Computed values

We ran r2SCAN+rVV10 on orthorhombic Hf3AlN(010) grown on rhombohedral ZnPdF6(0001) and found that its minimum distance across the interface d_min is 1.97 Å and its interfacial dipole energy is -3.50 eV. When cubic sodium(110) grown on cubic indium oxide (110) is calculated with r2SCAN+rVV10, the minimum distance across the interface d_min is 2.14 Å and the interfacial dipole energy is -1.08 eV. We ran r2SCAN+rVV10 on cubic YAg(100) grown on tetragonal indium sulfide (001) and found that its minimum distance across the interface d_min is 2.64 Å and its interfacial dipole energy is -1.27 eV. When trigonal ditantalum nitride (10-10) grown on monoclinic hafnium trisulfide (001) is calculated with r2SCAN+rVV10, the minimum distance across the interface d_min is 2.52 Å and the interfacial dipole energy is -0.52 eV.